DFT results

* Hg2Cd3S4Te (space group R3m), +1.5% biaxial strain in the (10-10) plane: SOGGA calculated energy gap 0.0 eV
* niobium diarsenide (space group No. 12), -3% (100) biaxial strain: r²SCAN longest As bond length in the first coordination shell 3.101 Å, relative change in the (100) interplanar spacing 1.759 %
* La3S2Te2 (space group No. 12): MACE-MPA-0 (machine-learned potential) volume 33 Å³/atom
* Ca4O10Sn3 (space group No. 139): r²SCAN volume 13 Å³/atom
* Br8C6O4 (space group No. 2), at a pressure of 3 GPa: HSE06+BSE ground-state direct-exciton binding energy 1.571 eV, E_opt (first bright exciton) 2.326 eV
* Re5Si (space group No. 65), lattice fixed to that of Re5Ga: optB88-vdW electronic DOS in a window of about ±0.2 eV centered on the Fermi energy 1.053 states/eV per atom
* gallium orthotantalate (space group No. 18): HSE06 volume 11 Å³/atom
* CdRh7 (space group No. 225): r²SCAN+SOC volume 14 Å³/atom